Computed values

## NaCl-type BaO with 4 Ca substituted for Ba per 16 formula units, single SQS, zero stress, space group P1, pseudocubic axes with a ≤ b ≤ c
r2SCAN+rVV10 results
remark: not checked against measurements; includes local shifts around the defects
average a-axis polar displacement of barium atoms: 0.042 Å
average b-axis polar displacement of barium atoms: 0.054 Å
mean Ba polar displacement ⟨uc⟩: 0.062 Å